| Crystal | Space group | System | Functional | Specific surface energy [J m-2] |
|---|---|---|---|---|
| BiZr2O2 | I4/mmm | (101) surface, ending in Zr over O | DFT-r2SCAN | 1.29 |
| Ba2TmNbO6 | Fm-3m | (110) surface, ending in 2 O over Ba2TmNbO2 | DFT-r2SCAN | 1.48 |
| TmTlTe2 (10-14) surface | R-3m | Te termination above TlTm | r2SCAN+rVV10 | 0.43 |
| L12 AlFe3 (110) surface | - | half a plane of Fe termination above FeAl | DFT-r2SCAN | 2.44 |
| L12 Pt3Zr (111) surface | - | Pt3Zr termination above Pt3Zr | DFT-r2SCAN | 1.84 |